Simulation summary

crystal & case & functional & remark & formation energy of the initial state from the neutral dangling bond and gas-phase HCl [eV] & transition-state energy, E_TS, with the bare neutral dangling bond and HCl in the gas phase as the energy zero [eV] & final-state energy relative to the isolated neutral dangling bond and gas-phase HCl [eV] \\
\hline
dangling bond on a Ge atom bound to three Si atoms in the vicinity of the unstrained Si0.75Ge0.25(001)–SiO2 interface & 0.5 Å into the Si0.75Ge0.25 from interface 2, total charge 0, reaction: Ge• + HCl → Ge-Cl + H & RPBE & one path at one site in one model; the released atom ends up bonded, not free; not checked against measurements & 0.56 & 1.40 & 0.74 \\